Computed values

When the gas-phase dissociative electron attachment e⁻ + BMe(OtBu) → BMe + OtBu⁻ is calculated with CCSD(T)//ωB97X-D3(BJ) (remark: not checked against measurements), the 0 K thermochemical threshold energy is 2.79 eV. We ran r2SCAN on r2SCAN+rVV10 geometries on a surface O atom (bonded to H, and to Si of the adsorbate; donating an H bond to O; 1.1 Å below the adsorbate-free surface's top heavy atom) beside reacted SiHCl3 (split into Cl2H2OSi (with OH from the slab, with no bond to the surface) and Cl (on Al)) on a-Al2O3 with OH coverage of 7.2 nm⁻² (coverage = 0.90/nm2) (remark: one small patch, and a learned potential made the glass; the surface is metastable, as it has a lower form; other products may be lower) and found that its ground-state QTAIM charge of O is -1.49 e and its Bader charge of O with the core hole (hole charge included) is -0.89 e. When gaseous S(O)H2 (name: dihydridooxosulfur) is calculated with ωB97M-V//ωB97X-D3(BJ) (remark: not checked against measurements), the adiabatic IE is 9.98 eV, the adiabatic electron affinity (optimised anion fragmented but still loosely held together) is 0.82 eV and the vertical photodetachment energy of the anion (loosely associated fragments) is 3.09 eV. We ran r2SCAN+rVV10 on one Pb atom on substrate-free monolayer 1H-WS2 with a W-centred vacancy complex that includes all six S neighbours, three from each face (remark: this method missed its lab check; the empty opening is metastable) and found that its binding energy at the global-minimum site with respect to the free atom, positive if bound is 7.05 eV, its E_f at the lowest-energy site (μ_Pb = bulk Pb) is -3.95 eV and its relative energy of the deepest site (zero: adatom on pristine sheet) is -6.10 eV. We ran DLPNO-CCSD(T)/CBS//B3LYP-D4 plus ωB97M-V/SMD solvation on the aqueous cleavage of the In-N bond of [In(OH)3-NH2]⁻ (a cluster model of InN in an alkali) by F⁻ (3 additional explicit waters, etchant concentration 1 mol/L, via initial coordination of the entering group to the metal) (remark: this method missed its lab check; continuum solvation is poor at so high a charge; includes the metal's uptake of water; the metal may hold too few waters) and found that its free energy of the pre-reaction complex with respect to the isolated reactants at 25 °C is -11.4 kJ/mol, its ΔG‡(TS1) vs. separated reactants (In–F formation, 25 °C) is 7.7 kJ/mol, its free energy at 25 °C of the intermediate with the bond unbroken and a new non-aqua ligand on the metal centre, relative to the isolated reactants is -13.7 kJ/mol, its G_rel(TS2) at 25 °C (In–N bond rupture, isolated reactants = 0) is 12.0 kJ/mol and its Gibbs energy ΔG of the post-reactive complex relative to the reactants at infinite separation (25 °C) is -4.2 kJ/mol. We ran r2SCAN+rVV10 on polar o-HfO2 with 3.12% of the cations replaced by Mn and 1.56% of the O sites left vacant as compensation (σ = 0, one Hf31MnO63 SQS supercell, coherent polarization reversal with polar/spacer layer exchange) (remark: this method missed its lab check; another path to the same state is lower; real films switch at far lower fields) and found that its forward-switching intrinsic E_c, from the steepest gradient of the energy–polarization path is 18.1 MV/cm and its ideal coercive field from the steepest point of the switching energy profile, backward is 16.2 MV/cm. We ran r2SCAN+rVV10 on a free-standing (111) slab of monoclinic (P21/c) HfO2 with 5 cation layers (O adatoms bound as peroxide, 4 per 49 Å² on each surface) (remark: not checked against measurements; the k-mesh can miss a band edge) and found that its ionization energy averaged over both surfaces is 7.25 eV, its EA (average of both surfaces) is 4.14 eV and its calculated VBM–CBM gap (counting any surface states) is 3.11 eV. We ran DFT (r2SCAN) on Ta substituting for Zr (Ta_Zr) in m-zirconia (minimum-energy configuration at every charge state) (remark: not checked against measurements) and found that its relaxation volume ΔV_rel of the 0 charge state is -2.4 Å³. When Co substituting for Si at the Σ5 (310)[001] symmetric tilt grain boundary in fluorite CoSi2 (areal solute density 1.12 atoms/nm²) is calculated with DFT-PBEsol (remark: not checked against measurements; a lower structure may exist), the segregation energy at the most favourable site relative to the corresponding bulk CoSi2 site, negative if bound is -1.40 eV. When CH3C(a) → CH2C(a) + H(a) on the Si-terminated (10-12) face of TaSi2 is calculated with rev-vdW-DF2 (remark: not checked against measurements), the reaction energy at infinite separation of the adsorbed species is 0.12 eV. When an O atom (bonded to 1 In and 2 Ga; 2.99 Å from the defect) at an O vacancy (charge 0; the missing O was bonded to 1 In and 2 Ga; nearest metals In at 1.6 Å, Ga at 1.6 Å, Ga at 2.5 Å, Ga at 3.3 Å and Ga at 3.6 Å) in InGaZnO4 (amorphous, low density, 4.75 g/cm³) is calculated with DFT (r2SCAN) (remark: not checked against measurements; a learned potential made the glass; includes a lasting rearrangement of the glass; with the core hole its sign may differ), the initial-state O 1s core-level binding energy shift relative to the O average in the defect-free film is -0.02 eV and the initial-state O 1s core-level binding energy shift relative to the same atom in the defect-free structure is 0.11 eV. When an In atom (bonded to 5 O at 2.05 to 2.43 Å) in amorphous indium gallium zinc oxide with an atomic ratio of In:Ga:Zn = 2:2:1 (quenched structure 7, no defects) is calculated with r2SCAN with semicore states (remark: such values missed their lab check, which had only other elements; a learned potential made the glass), the ¹¹⁵In quadrupole coupling C_Q (eQV_zz/h) is 265 MHz.